Compound & Space group & Functional & Result \\
\hline
tetragonal Ti$_8$PdAg$_3$ & P4/mmm & DFT-r2SCAN & distance between the nearest titanium and palladium atoms 2.78 Å; nearest-neighbour spacing d(Ti–Ti) 2.79 Å; distance between the nearest titanium and silver atoms 2.91 Å \\
tetragonal Cu$_2$MnBr$_4$ & I-42m & r²SCAN+U+rVV10 & distance between the nearest copper and bromine atoms 2.44 Å; distance between the nearest manganese and bromine atoms 2.52 Å \\